DFT results

Compound & Symmetry & Case & Method & Remark & Result \\
\hline
Sc$_5$Sb$_4$Bi & #71 & neutral V$_{Sc}$ (site 2 of 3), periodic cell with 30 atoms & DFT-r2SCAN & - & average outward breathing displacement of the defect's nearest neighbours -0.009 Å; largest host-atom relaxation distance 0.055 Å \\
RbMnCl$_2$Br & #140 & - & r²SCANh & - & calculated widest band gap in the vicinity of the Fermi level 4.884 eV; calculated HOMO-LUMO gap 4.884 eV; maximum local spin moment 4.520 μB \\
zircon-type LuVO4 & I41/amd & Ge substituting for V, 1 in 6 & DFT-HSE06 & doubtful: it includes the strain energy of another functional's geometry & substitutional energy 6.0 eV \\
HgBi2 & P-3m1 & (10-10) surface, 7.8 Å film & DFT-r2SCAN & - & avg. NN distance r$_{NN}$ 2.952 Å; distance between the top and bottom atomic planes of the slab 5.924 Å; minimum atomic pair distance r$_{min}$ 2.931 Å \\
ordered HfS$_{0.5}$Te$_{1.5}$ & #6 & P$_{Te}$ (site 2 of 3), 1/12 substitution & DFT (LDA) & - & electronic density of states near the Fermi level (within about 0.4 eV) 0.235 states/eV per atom \\
YZr$_4$Ru$_5$ & #123 & (110) facet, 6.9-Å-thick slab & r²SCAN+SOC & doubtful: it includes the strain energy of another functional's geometry & E$_{surf}$ 2.3 J/m^2 \\
Nb$_4$GaSb$_2$ & #140 & (101) facet, 8.9-Å-thick slab & HISS & doubtful: it includes the strain energy of another functional's geometry & E$_{surf}$ 1.9 J/m^2 \\
Au$_4$Ga$_3$Sb$_3$ & #156 & - & optPBE-vdW & - & electronic density of states near the Fermi level (within about 0.4 eV) 0.366 states/eV per atom \\
Ti$_6$WO$_{12}$ & #148 & - & DFT-PBEsol & - & total magnetic moment per atom 0.3 μB per atom \\
Yb5Cu2Cd & Fmmm & Hf substituting for Yb (3-fold site), 1 in 20 & DFT-HSE06 & - & electronic density of states near the Fermi level (within about 0.4 eV) 0.556 states/eV per atom \\
ScZr$_4$N$_4$ & #87 & - & DFT-PBEsol & - & electronic density of states near the Fermi level (within about 0.2 eV) 0.368 states/eV per atom; polycrystalline shear modulus in the Voigt-Reuss-Hill approximation 131.7 GPa; E$_{VRH}$ 326.3 GPa; elastic constant C$_{11}$ 375.6 GPa; elastic constant C$_{12}$ 121.6 GPa; elastic constant C$_{13}$ 106.1 GPa \\
HgZn$_4$S$_2$Te$_3$ & #160 & neutral V$_{S}$ (site 1 of 2), periodic cell with 40 atoms & r²SCAN+D4 & - & calculated HOMO-LUMO gap 0.000 eV \\
CoNiGe & #189 & (10$\bar{1}$0) facet, 11.4-Å-thick slab & DFT-HSE06 & doubtful: it includes the strain energy of another functional's geometry & E$_{surf}$ -0.4 J/m^2 \\
Mo2VO6 & P42/mnm & (001) surface, 8.3 Å film & BEEF-vdW & doubtful: the cell's symmetry or starting geometry may have kept it from a lower structure & vacuum work function 4.8 eV \\
C16 Al$_2$Cu & - & (101) facet, 3.8-Å-thick slab & DFT (LDA) & doubtful: it includes the strain energy of another functional's geometry & E$_{surf}$ 1.4 J/m^2 \\
monoclinic Ba$_2$BiSbO$_6$ & - & (010) facet, 6.0-Å-thick slab & HISS & doubtful: it includes the strain energy of another functional's geometry & E$_{surf}$ 0.7 J/m^2 \\
RbLiSnCl$_6$ & #149 & (11$\bar{2}$0) facet, 6.5-Å-thick slab & r²SCAN+D3(BJ) & - & calculated min. direct gap 3.479 eV \\
Ti3Ru4Zn & R-3m & - & DFT-HSE06 & - & electronic density of states near the Fermi level (within about 0.2 eV) 0.452 states/eV per atom \\
Sn$_2$Ge$_3$Si$_7$ & #6 & neutral Si$_{Sn}$ (next to 4 Si), pure-element reservoirs, 24-atom supercell & mBEEF & doubtful: it includes the strain energy of another functional's geometry & energy of formation -0.3 eV \\
stannite CuZn$_2$InS$_4$ & - & Cd$_{Zn}$, x_Cd = 25% & LDA (VWN) & - & calculated widest band gap in the vicinity of the Fermi level 0.523 eV; calculated HOMO-LUMO gap 0.523 eV \\
Y$_5$CuGa$_4$ & #123 & (110) facet, 4.9-Å-thick slab & PET-MAD-S 1.6 (machine-learned potential) & - & E$_{surf}$ 1.1 J/m^2 \\
InAl$_5$Sb$_6$ & #6 & - & DFT-r2SCAN & - & a 7.643 Å; unit-cell edge length b 4.417 Å; cell parameter along the c axis 10.81 Å \\
zinc tungsten oxide & #13 & Sn$_{Zn}$, 1/4 substitution & MS0 & doubtful: it includes the strain energy of another functional's geometry & substitutional energy 1.5 eV \\
CoCuIn$_2$ & #191 & Sn$_{In}$ (next to 3 Co, 3 Cu and 3 In), 1/18 substitution & DFT-r2SCAN & - & electronic density of states near the Fermi level (within about 0.4 eV) 0.373 states/eV per atom; degree of spin polarisation around E$_F$ -24.03 %; total spin moment per cell 13.15 μB; maximum local spin moment 1.645 μB \\